At the r2SCAN meta-GGA level, W4Ru5Ag [C2/m] shows a mean distance from the W site to its first shell of neighbours of 2.833 Å.
At the r2SCAN meta-GGA level, W5Ag3 [C2/m] (remark: doubtful: the result may have an error that comes from the set-up or the analysis) shows a mean distance from the W site to its first shell of neighbours of 2.936 Å.